Q: What does B3LYP give for cubic potassium tantalum oxide (remark: the highest polar mode's)?
A: The TO phonon frequency at Γ is 517 cm^-1.

Task: estimate the DFT-PBEsol result for copper(I) chromite (space group No. 166) (remark: the highest polar mode's).
Answer: TO phonon frequency at Γ 688 cm^-1

Q: What does PET-OMat, harmonic, on a structure that the potential relaxed and DFT didn't give for rock-salt EuS (space group Fm-3m)?
A: The TO phonon frequency at Γ is 190 cm^-1.
Experiment gives EuS (Fm-3m) a zone-centre TO phonon of 186.5 cm⁻¹ (cubic, 2 K, IR measurement).

Task: estimate the PBE0 result for B2 caesium iodide.
Answer: TO phonon frequency at Γ 49.0 cm^-1
As measured, it has a zone-centre TO phonon of 62 cm⁻¹ (infrared reflectivity oscillator fit).

Q: What does B3LYP give for rutile ZnF2 (space group P42/mnm) (remark: the highest polar mode's)?
A: The TO phonon frequency at Γ is 357 cm^-1.

Task: estimate the HSE06+D3 result for fluorite cadmium(II) fluoride.
Answer: TO phonon frequency at Γ 217 cm^-1
In experiments on CdF2 (Fm-3m), the zone-centre TO phonon is 206 cm⁻¹ (fluorite, 298 K).

Task: estimate the r2SCAN+rVV10 result for indium(III) arsenide.
Answer: TO phonon frequency at Γ 214 cm^-1
Measurements on it find a zone-centre TO phonon of 217 cm⁻¹ (300 K).

Q: What does r2SCAN-L give for zincblende boron monoarsenide?
A: The TO phonon frequency at Γ is 680 cm^-1.
When BAs (F-43m) is measured, the zone-centre TO phonon is 704 cm⁻¹ (zincblende, 11B-dominated mode in natural-isotope BAs, no LO-TO splitting observed, Raman spectroscopy).

Q: What does PET-OMat, harmonic, on a structure that the potential relaxed and DFT didn't give for rocksalt cadmium(II) oxide?
A: The TO phonon frequency at Γ is 231 cm^-1.
As measured, CdO (Fm-3m) has a zone-centre TO phonon of 32.5 meV, or 262 cm⁻¹.

Q: What does vdW-DF-cx give for indium(III) antimonide?
A: The TO phonon frequency at Γ is 172 cm^-1.
As measured, it has a zone-centre TO phonon of 177.6 cm⁻¹ (single crystal, 298 K, from single-oscillator fit to reststrahlen band, infrared reflectivity).

Q: What does revTPSS give for B1 sodium bromide?
A: The TO phonon frequency at Γ is 133 cm^-1.
In the lab, it shows a zone-centre TO phonon of 134 cm⁻¹ (infrared reflectivity oscillator fit).

Q: What does DFT-PBE give for bismuthinite (bismuth trisulfide) (remark: the highest polar mode's)?
A: The TO phonon frequency at Γ is 288 cm^-1.

Q: What does vdW-DF-cx give for rocksalt rubidium iodide (space group No. 225)?
A: The TO phonon frequency at Γ is 75.6 cm^-1.
Measurements on RbI (Fm-3m) find a zone-centre TO phonon of 75.9 cm⁻¹ (NaCl structure, hyper-Raman).

Q: What does r2SCAN+D3 give for rhombohedral Sb2Te3 (space group R-3m) (remark: the highest polar mode's)?
A: The TO phonon frequency at Γ is 156 cm^-1.

Q: What does DFT-PBEsol give for monoclinic lanthanum orthovanadate (remark: the highest polar mode's)?
A: The TO phonon frequency at Γ is 873 cm^-1.

Task: estimate the r2SCAN+D4 result for cadmium(II) chloride (space group No. 166) (remark: the highest polar mode's).
Answer: TO phonon frequency at Γ 207 cm^-1